Simulation summary

r2SCAN+D3(BJ) run on K6Si2O7 (P21/c, no. 14) (remark: doubtful: it includes the strain energy of another functional's geometry) finished: E_f = -2.4 eV per atom
PBE+D3(BJ) run on HfZrN2Cl2 (C2/m) finished: E_f = -2.0 eV per atom
MACE-MPA-0 (machine-learned potential) run on InGa3Al2N6 (P3m1, no. 156) finished: E_f = -0.7 eV per atom
SevenNet-0 (machine-learned potential) run on CaSnTa2O7 (Imma, no. 74) finished: E_f = -2.7 eV per atom
PBE+D3 run on InGaSe2 (R3m, no. 160), 2D sheet, 1L (remark: doubtful: it includes the strain energy of another functional's geometry) finished: E_f = -0.5 eV per atom
GGA-PBE run on MgOsO3 (R-3c) finished: E_f = -1.5 eV per atom
GGA-PBEsol run on WGeSi (C2/m, no. 12) finished: E_f = -0.2 eV per atom
LAK run on LaB2C2 (P4/mbm) (remark: doubtful: it includes the strain energy of another functional's geometry) finished: E_f = -0.5 eV per atom
r2SCAN+D3(BJ)-ATM run on SnPtSe4 (C2/m, no. 12) finished: E_f = -0.5 eV per atom
SevenNet-0 (machine-learned potential) run on TiGeO4 (Cmmm, no. 65) finished: E_f = -2.4 eV per atom
GGA-PBEsol run on TiVO4 (I-4m2, no. 119) finished: E_f = -2.7 eV per atom
GGA-PBE run on Y2TaSbO8 (P2, no. 3) finished: E_f = -2.8 eV per atom
PET-OMat-S+D3(BJ) (machine-learned potential) run on Hf3S4Se2 (C2/m) finished: E_f = -1.6 eV per atom
GGA-PBEsol run on Ti3CN2 (P-3m1, no. 164) finished: E_f = -1.6 eV per atom
GGA-PBEsol run on Pt4Si3Ge (Pm, no. 6) finished: E_f = -0.7 eV per atom
r²SCAN run on Si3GeSn2 (Cm, no. 8) (remark: doubtful: it includes the strain energy of another functional's geometry) finished: E_f = 0.1 eV per atom